Simulation summary

formula; space group; case; method; remark; result
gaseous Ru(PhEt)Cl2; -; PhEt: ethylbenzene; ωB97X-D3(BJ); -; dipole moment 8.34 D
α-quartz GeO2; P3121; Al on Ge's site next to Si on Ge's site, charge -1, C1 symmetry, atom: the defect's Al, with 4 O as neighbours; r²SCAN; -; "single-atom (Einstein) wavenumber (stiffest axis, with all other atoms held) 573 cm-1; single-atom (Einstein) wavenumber (middle axis, with all other atoms held) 523 cm-1; single-atom (Einstein) wavenumber (softest axis, with all other atoms held) 517 cm-1"
otherwise H-terminated AlN(0001); -; "reaction H2(g) + C2H5* → H* + C2H6(g) (exchange with a surface group; the molecule's H atom bonds to the surface group's C atom, and the rest of the molecule stays on the surface) at a surface Al atom, 0.75 ML H coverage, H on an adjacent Al, 1.00 nm² surface cell"; r2SCAN+rVV10; "not checked against measurements; a higher saddle may lie on the way"; "activation barrier (from the adsorbed state) 0.90 eV; transition-state energy (relative to the separated reactants) 0.50 eV"
3C-SiC; F-43m, No. 216; substitutional Fe on the Si site (FeSi), overall spin moment 3 μB when the defect charge is +1, 4 μB when it is 0; HSE06 + one-dimensional multiphonon theory; "from an extrapolated curve; other routes probably dominate; such values missed their lab check badly, and real capture can be far faster"; "direct multiphonon capture cross-section at 300 K (electron capture at charge +1) 3.4e-22 cm²; direct multiphonon capture cross-section at 150 K (electron capture at charge +1) 2.9e-22 cm²; direct multiphonon capture cross-section at 450 K (electron capture at charge +1) 8.4e-22 cm²; direct multiphonon capture coefficient at 300 K (electron capture at charge +1) 7e-15 cm³/s; activation energy of the capture cross-section near 300 K (electron capture at charge +1) 0.04 eV"
cubic Dy2O3; -; substitutional P on the O site (PO); r²SCAN; -; "distance from the P atom to its nearest neighbour, O (charge +7) 1.53 Å; displacement of the P atom from the lattice site (charge +7) 1.95 Å"
Ti2AlC; P63/mmc; Ir migration by the vacancy mechanism, on Al's site, paired with a vacancy of Al; r²SCAN; not checked against measurements; solute-vacancy binding energy (positive if they attract) 0.35 eV
CoSi2; Fm-3m, No. 225; B in an interstitial position (B(i)), most stable site, B takes a site of Co and pushes that atom out, B next to 8 Si, host Co displaced off the lattice sites, B taken from α-rhombohedral B; RPBE on rescaled r2SCAN geometries; "not checked against measurements; the lowest interstitial has a host atom off its site, which may take a high barrier to reach; in the undisturbed crystal it would dissolve less, bind to vacancies much more strongly and perhaps move faster"; solution energy (without zero-point energy) 0.87 eV
fragmentation of surface-bound SiH3CH3 into surface-bound CH3 and SiH3 on silicon-terminated TaSi2(10-12) with 11.8 predeposited silicon atoms per square nanometer; -; 1.53 nm² of surface per periodic cell; RPBE//rev-vdW-DF2; the clean surface's value is doubtful; energy of the transition state less that on the clean surface, both relative to the gas 0.65 eV